Computed values

Task: estimate the DFT (PBEsol) result for Ge2Te [C2/m, No. 12].
Answer: density ρ 5.700 g/cc, average distance from each atom to its closest neighbor 2.573 Å, length of lattice vector a 15.10 Å, b 3.943 Å, c-axis lattice parameter 10.82 Å and angle β between the conventional lattice vectors a and c 99.37 degrees

Q: What does DFT (PBEsol) give for Co5Cu7 [Cmmm, No. 65]?
A: The density ρ is 9.365 g/cc, the average distance from each atom to its closest neighbor is 2.473 Å, the length of lattice vector a is 5.002 Å, the b is 14.93 Å, the c-axis lattice parameter is 3.511 Å and the avg. NN distance at the Co site (12 neighbors) is 2.488 Å.

Q: What does r2SCAN meta-GGA give for Rb5CuO2Te [P4/mmm, No. 123]?
A: The density ρ is 3.643 g/cc, the average distance from each atom to its closest neighbor is 2.599 Å, the length of lattice vector a is 5.666 Å, the c-axis lattice parameter is 9.236 Å and the avg. NN distance at the Rb site (2 neighbors) is 2.846 Å.

Task: estimate the DFT (PBEsol) result for PtPd3Ni4 [I4/mmm, No. 139].
Answer: density ρ 12.27 g/cc, average distance from each atom to its closest neighbor 2.592 Å, length of lattice vector a 3.772 Å, c-axis lattice parameter 14.24 Å and avg. NN distance at the Pt site (12 neighbors) 2.617 Å

Task: estimate the HSE06+D3 result for C5H9Br4Hg2NO2 [P1].
Answer: density ρ 3.983 g/cc, average distance from each atom to its closest neighbor 1.457 Å, length of lattice vector a 7.518 Å, b 9.889 Å, c-axis lattice parameter 10.81 Å and avg. 1NN shell distance (Br site) 2.633 Å

Q: What does r2SCAN meta-GGA give for Ag4Ge [P4/nbm, No. 125]?
A: The density ρ is 9.203 g/cc, the average distance from each atom to its closest neighbor is 2.681 Å, the length of lattice vector a is 6.387 Å and the c-axis lattice parameter is 4.459 Å.

Task: estimate the DFT (PBEsol) result for Cd4Hg4Se7Te [Pmm2].
Answer: density ρ 6.842 g/cc, average distance from each atom to its closest neighbor 2.656 Å, length of lattice vector a 4.367 Å, b 8.736 Å, c-axis lattice parameter 12.29 Å and avg. NN distance at the Hg site (4 neighbors) 2.681 Å

Q: What does r2SCAN meta-GGA give for Sr3Mg2P4 [C2/m, No. 12]?
A: The density ρ is 3.275 g/cc, the average distance from each atom to its closest neighbor is 2.668 Å, the length of lattice vector a is 16.02 Å, the b is 4.337 Å, the c-axis lattice parameter is 6.848 Å and the angle β between the conventional lattice vectors a and c is 111.9 degrees.

Task: estimate the DFT (PBEsol) result for Pt4PdCo7 [P-1].
Answer: density ρ 14.40 g/cc, average distance from each atom to its closest neighbor 2.530 Å, length of lattice vector a 5.183 Å, b 5.775 Å, c-axis lattice parameter 5.854 Å and avg. NN distance at the Co site (12 neighbors) 2.595 Å

Q: What does DFT (PBEsol) give for ZrW2TaSi4 [C2/m, No. 12]?
A: The density ρ is 10.05 g/cc, the average distance from each atom to its closest neighbor is 2.529 Å, the length of lattice vector a is 8.313 Å, the b is 4.376 Å, the c-axis lattice parameter is 6.914 Å and the angle β between the conventional lattice vectors a and c is 98.74 degrees.

Q: What does r2SCAN meta-GGA give for WN [P6_3/mmc, No. 194]?
A: The density ρ is 16.21 g/cc, the average distance from each atom to its closest neighbor is 2.188 Å, the length of lattice vector a is 2.820 Å, the c-axis lattice parameter is 11.78 Å and the avg. NN distance at the W site (6 neighbors) is 2.195 Å.
Experiment gives WN (phase not stated) a density of 15.94 g/cm³.

Task: estimate the r2SCAN meta-GGA result for Hg3ZnTe4 [Pc, No. 7].
Answer: density ρ 7.254 g/cc, average distance from each atom to its closest neighbor 2.748 Å, length of lattice vector a 7.913 Å, b 9.142 Å, c-axis lattice parameter 7.896 Å and angle β between the conventional lattice vectors a and c 109.3 degrees

Task: estimate the r2SCAN meta-GGA result for Hg3SeTe2 [Cm, No. 8] (ordered Imm2 structure).
Answer: density ρ 7.724 g/cc and average distance from each atom to its closest neighbor 2.740 Å

Task: estimate the DFT (PBEsol) result for CsBrF6 [R-3m, No. 166].
Answer: density ρ 3.665 g/cc, average distance from each atom to its closest neighbor 2.039 Å, length of lattice vector a 8.019 Å, c-axis lattice parameter 7.977 Å and avg. NN distance at the Cs site (12 neighbors) 3.185 Å

Q: What does r2SCAN meta-GGA give for TaAg3Al2 [P6_3/mmc, No. 194]?
A: The density ρ is 9.184 g/cc, the average distance from each atom to its closest neighbor is 2.677 Å, the length of lattice vector a is 4.416 Å, the c-axis lattice parameter is 11.96 Å and the avg. 1NN shell distance (Ag site) is 2.907 Å.

Q: What does r2SCAN meta-GGA give for AlVNb2O8 [Cm, No. 8] (AFM, alternating (110) planes)?
A: The density ρ is 4.425 g/cc and the average distance from each atom to its closest neighbor is 1.878 Å.